Calculated properties

1. Er₃GaS₆ (Cmc2₁, no. 36): r2SCAN+rVV10 lowest optical vibration at Γ 70 cm⁻¹, highest vibration at Γ, with the longitudinal shift 391 cm⁻¹, mean frequency of the polar vibrations 183 cm⁻¹
2. CaBi₃O₆ (R3̄, no. 148): r2SCAN+rVV10 lowest optical vibration at Γ 50 cm⁻¹, highest vibration at Γ, without the longitudinal shift 538 cm⁻¹
3. NbV₂O₆ (P1, no. 1): r2SCAN+U lowest optical vibration at Γ 176 cm⁻¹
4. Cs₂TeS₂ (Cmc2₁, no. 36): r2SCAN+rVV10 lowest optical vibration at Γ 34 cm⁻¹, highest vibration at Γ, with the longitudinal shift 346 cm⁻¹, mean frequency of the polar vibrations 75 cm⁻¹
5. SrHf₃N₄ (P6₃/mmc, no. 194): r²SCAN lowest optical vibration at Γ 43 cm⁻¹, highest vibration at Γ, without the longitudinal shift 581 cm⁻¹
6. Li₄F₃ (R3̄m, no. 166): r2SCAN+rVV10 lowest optical vibration at Γ 102 cm⁻¹, highest vibration at Γ, without the longitudinal shift 630 cm⁻¹
7. Ba₂Mn(OH)₆ (P2₁/c, no. 14): r2SCAN+U lowest optical vibration at Γ 65 cm⁻¹
8. CuHgMn₂O₆ (C2/m, no. 12): r2SCAN+U lowest optical vibration at Γ 67 cm⁻¹
9. sulvanite-type Cu₃NbTe₄: r2SCAN+rVV10 lowest optical vibration at Γ 65 cm⁻¹, highest vibration at Γ, with the longitudinal shift 266 cm⁻¹, mean frequency of the polar vibrations 120 cm⁻¹
10. Sc₁₀Tl₄O₃ (I4/mmm, no. 139): r²SCAN lowest optical vibration at Γ 41 cm⁻¹, highest vibration at Γ, without the longitudinal shift 472 cm⁻¹
11. double perovskite Gd₂ZnTiO₆: r2SCAN+U lowest optical vibration at Γ 80 cm⁻¹
12. TiVO₄ (Cmmm, no. 65): r2SCAN+U lowest optical vibration at Γ -188 cm⁻¹